wurtzite CdS (space group P63mc) by HSE06 -> computed band gap Eg 2.3 eV [experimental value: band gap = 2.4 eV (greenockite)]
rock-salt strontium monoselenide, ε_[001] = +0.75%, uniaxial by HSE06 -> computed band gap Eg 3.0 eV [experimental value: unstrained SrSe (NaCl type, Fm-3m): optical gap = 3.73 eV (300 K, absorption edge)]